DFT results

Formula  Symmetry  Case  Theory  Remark  Result  measured
Sn4SeTe3  P4/mmm, tetragonal  -4.5% biaxial strain in the (001) plane  DFT-PBEsol  -  calculated band-gap energy 0.00 eV  -
Cs2Cu2Br5I  Fmm2, orthorhombic  -  PET-OMat-S (machine-learned potential)  without LO-TO splitting  maximum zone-center phonon frequency (no LO-TO splitting) 275 cm^-1  -
GeP  -  sheet, +1.5% biaxial strain in its plane  WC  -  conduction band minimum below the vacuum level 4.07 eV  -
SnGeSi2O8  Pm, monoclinic  at 2.5 GPa  DFT-PBE  -  mean atomic volume 9.4 Å^3/atom  -
Pb3HgS2Te2  P4/mmm  -  DFT-PBE  -  electronic density of states near the Fermi level (within about 0.2 eV) 0.330 states/eV per atom  -
rutile HfO2  -  +1.6% biaxial strain in the (001) plane  DFT (LDA)  -  electron band mass 0.70 m_0  -
Ag2InSn  P3m1, trigonal  +1.6% biaxial strain in the (0001) plane  PET-MAD-S 1.6 (machine-learned potential)  -  mean atomic volume 22.1 Å^3/atom  -
In5SbAs4  R3m, rhombohedral  -  MACE-MPA-0 (machine-learned potential)  -  wavenumber of the lowest-lying optical phonon at the Brillouin zone centre (negative if imaginary) 26.56 cm^-1  -
CaNi4O8  R-3m, rhombohedral  -  PET-OMat-S (machine-learned potential)  -  mean atomic volume 12.1 Å^3/atom  -
In3GaPAs3  Pmm2, orthorhombic  +1.5% uniaxial strain along [100]  DFT-PBEsol  -  energy difference ΔE with respect to the unstrained lattice 1.238 meV per atom; uniaxial stress σ (positive in tension) 1.095 GPa  -
CoCl2  I-42d, tetragonal  -  DFT-PBE  not the ground state  elastic stiffness coefficient c44 7.35 GPa; maximum spin magnetic moment on a single atom 2.464 μB; Poisson's ratio from the Hill-averaged bulk and shear moduli 0.232; speed of sound (longitudinal, polycrystalline) 2.296 km/s; polycrystalline transverse sound velocity 1.357 km/s; Debye temperature from elastic constants 147.7 K  CoCl2 (rhombohedral, R-3m): ordered moment = 3.1 μB (for Co, neutron diffraction)
GeBi2Te4  R-3m, rhombohedral  -  DFT (LDA)  -  electronic density of states near the Fermi level (within about 0.2 eV) 0.256 states/eV per atom  -
ReTaAs3  Cm, monoclinic  -  DFT-PBEsol  -  electronic density of states near the Fermi level (within about 0.2 eV) 0.369 states/eV per atom  -
HfWN2  P-6, hexagonal  -  SevenNet-l3i5 (machine-learned potential)  -  VRH shear modulus G 65.38 GPa; Young's modulus (Voigt–Reuss–Hill average) 181.3 GPa; elastic stiffness coefficient c11 320.2 GPa; elastic stiffness coefficient c12 243.8 GPa; elastic stiffness coefficient c13 206.2 GPa; elastic stiffness coefficient c33 469.4 GPa  -
Cu2PbO2  C2/c, monoclinic  -  PBE+rVV10L  -  electron band mass 0.42 m_0  -
hexagonal WSi2  -  -1.5% biaxial strain in the (0001) plane  DFT-r2SCAN  -  energy difference ΔE with respect to the unstrained lattice 9.092 meV per atom; average in-plane stress (tensile positive) -7.530 GPa  -
Mg2CdZnO4  P4/mmm, tetragonal  -3% biaxial strain in the (001) plane  DFT (LDA)  -  energy difference ΔE with respect to the unstrained lattice 20.43 meV per atom; average in-plane stress (tensile positive) -11.13 GPa  -
PtAu  Pm-3m, cubic  -  DFT-PBEsol  -  calculated density 20.39 g/cc; average nearest-neighbor distance 2.747 Å; a 3.172 Å; min. NN distance for Au 2.747 Å  -
B1 ErS  -  +2.4% uniaxial strain along [001], other dimensions held  WC  not the ground state  electronic density of states near the Fermi level (within about 0.2 eV) 7.585 states/eV per atom; average vF 0.303 10⁵ m/s; degree of spin polarisation around EF -97.53 %; maximum spin magnetic moment on a single atom 2.284 μB  -
Rb2Cs2PBr  R-3m, rhombohedral  -  PET-MAD-S 1.6 (machine-learned potential)  -  elastic stiffness coefficient c44 4.28 GPa; Poisson's ratio from the Hill-averaged bulk and shear moduli 0.315; speed of sound (longitudinal, polycrystalline) 2.124 km/s; polycrystalline transverse sound velocity 1.105 km/s; Debye temperature from elastic constants 100.5 K  -
TiCl4  P2/c  on the lattice of HfCl4  PBE+D3(BJ)  doubtful  hole effective mass (harmonic mean over directions) 3.134 m_0  -
D022 TaAl3  -  +1% uniaxial strain along [001]  DFT (LDA)  -  electronic density of states near the Fermi level (within about 0.2 eV) 0.151 states/eV per atom; average vF 3.544 10⁵ m/s; energy difference ΔE with respect to the unstrained lattice 1.302 meV per atom; uniaxial stress σ (positive in tension) 2.749 GPa  -
BiMn2NiO6  Cmcm  -  PBE+U  -  a 7.793 Å; lattice constant b 12.84 Å; cell length c 5.280 Å  -
YNbO4  Cmmm, orthorhombic  -  PW91  -  electron band mass 0.89 m_0  -
Ge3Si3N8  R-3m, rhombohedral  +2.4% uniaxial strain along [0001], other dimensions held  DFT-r2SCAN  -  calculated band-gap energy 2.86 eV  -
4H-Ag  P63/mmc, hexagonal  +6.75% shear strain between [1-100] and [0001]  EAM (force field)  -  energy difference ΔE with respect to the unstrained lattice 5.546 meV per atom; shear stress 1.465 GPa  -
FeNi3CuAl3  P4mm, tetragonal  -  DFT (LDA)  -  mean atomic volume 11.1 Å^3/atom  -
AgCuSn2  Pnnm  -  DFT-PBE  -  electronic density of states near the Fermi level (within about 0.2 eV) 0.335 states/eV per atom  -
Eu4Ti3O10  I4/mmm  -  PBE+U  -  formation energy -3.49 eV per atom  -
La2YSc3O9  P4/mmm, tetragonal  -  DFT-PBE  -  formation energy -3.23 eV per atom  -
Cs2WI6  Fm-3m, cubic  -  DFT-r2SCAN  without LO-TO splitting  maximum zone-center phonon frequency (no LO-TO splitting) 156 cm^-1  -
CaNiSi2O6  C2/c, monoclinic  -  DFT-PBE  -  smallest first-neighbour distance of silicon 1.608 Å; longest Si bond length in the first coordination shell 1.698 Å  -